Simulation summary

Ga5Sb4Bi (I-4m2), on the lattice of In5Sb4Bi
functional: DFT (PBE)
remark: doubtful
density of electronic states g(E) within roughly 0.2 eV on either side of the Fermi level: 0.108 states/eV per atom

NbW (R-3m)
functional: optB88-vdW
density of electronic states g(E) within roughly 0.2 eV on either side of the Fermi level: 1.184 states/eV per atom
mean Fermi speed: 4.872 10⁵ m/s

CrSeO6 (P4mm)
functional: DFT (PBEsol)
density of electronic states g(E) within roughly 0.2 eV on either side of the Fermi level: 0.263 states/eV per atom

Ti2PBr (P-6m2), +1% biaxial strain in the (0001) plane
functional: DFT-LDA
density of electronic states g(E) within roughly 0.2 eV on either side of the Fermi level: 0.718 states/eV per atom
mean Fermi speed: 2.064 10⁵ m/s

Zr2Ge2TeO (P4mm), at 10 GPa
functional: DFT-LDA
remark: doubtful: the average over energy may be far from the value at the Fermi level itself, and can even change the other way
density of electronic states g(E) within roughly 0.2 eV on either side of the Fermi level: 0.160 states/eV per atom

NiAs-type CrSb
functional: DFT (PBE)
density of electronic states g(E) within roughly 0.2 eV on either side of the Fermi level: 0.523 states/eV per atom
spin polarization around the Fermi energy: 58.29 %
highest spin moment of any atom: 3.467 Bohr magnetons
measured: ordered moment 2.7 μB (for Cr, 298 K, neutron diffraction)

B2 TiPt
functional: DFT (PBE)
density of electronic states g(E) within roughly 0.2 eV on either side of the Fermi level: 1.470 states/eV per atom
mean Fermi speed: 3.779 10⁵ m/s
elastic constant C11: 153.2 GPa
elastic constant C12: 199.9 GPa
elastic constant C44: 49.87 GPa

TaNbMo (P3m1)
functional: WC+SOC
density of electronic states g(E) within roughly 0.2 eV on either side of the Fermi level: 0.955 states/eV per atom
mean Fermi speed: 4.730 10⁵ m/s

CoZnOTe (P3m1)
functional: PBE+U
density of electronic states g(E) within roughly 0.2 eV on either side of the Fermi level: 0.485 states/eV per atom
mean Fermi speed: 3.545 10⁵ m/s
spin polarization around the Fermi energy: -65.95 %
highest spin moment of any atom: 2.455 Bohr magnetons

LaYTe6 (Amm2), +2.4% biaxial strain in the (001) plane
functional: PBE+D3(BJ)
remark: doubtful
density of electronic states g(E) within roughly 0.2 eV on either side of the Fermi level: 0.315 states/eV per atom
total energy per atom referenced to zero strain: 14.22 meV atom⁻¹

InGaAsSb (R3m), +3% biaxial strain in the (0001) plane, other dimensions held
functional: PBE+D3(BJ)
density of electronic states g(E) within roughly 0.2 eV on either side of the Fermi level: 0.096 states/eV per atom

TiCoSi (P-62m)
functional: RPBE
density of electronic states g(E) within roughly 0.2 eV on either side of the Fermi level: 0.794 states/eV per atom